Calculated properties

| Compound | Case | Method | Remark | Isotropic hyperfine parameter a(⁶⁹Ga) [MHz] | Axial hyperfine coupling constant b of ⁶⁹Ga (with A∥ = a + 2b) [MHz] |
|---|---|---|---|---|---|
| GaN | $\mathrm{Ru_{Ga}}$ center, charge 0, spin 1/2, about Cs symmetry, nucleus: Ga with 4 N at 1.95 to 1.96 Å, 3.24 Å from the atom with the most spin, mean of 2 alike | PBEsol on HSE06 geometries | the isotropic part lacks core polarization | 59.7 | 2.11 |